According to PBEsol, the band of the O-H stretch of hydrogen-bonded OH bonded to Si (the lower in wavenumber of 2 such; one mode per cell) at the reacting site after the step O-H* + Mo(NtBu)2(NMe2)2 → O-Mo(NtBu)2(NMe2)* + HNMe2 on α-cristobalite SiO2(101) with 4.9 single silanols per nm² (1.6 nm² cell) (remark: not checked against measurements; the product may have lower forms; rough, from few k-points) has a sum of the two in-plane components of the infrared intensity per cell of 2300 km/mol.
At the rev-vdW-DF2 level, the band of the Si-Si stretch of SiH bonded to Ge and two Si (mixed with the motion of the slab's own bonds; one mode per cell) at the reacting site after the step SiH2* → SiH* + H* (bridging neighbouring atoms of two dimers in one row (Si and Ge)) on otherwise clean Si(001)-2×1 (2.4 nm² cell) (remark: not checked against measurements; the product may have lower forms) shows a per-cell infrared absorption intensity for light polarized normal to the surface of 0.0 km/mol.